Simulation summary

HfCuNaSeS2 (Cmcm)
functional: r²SCAN
energy offset between the first and second valence bands: 0.27 eV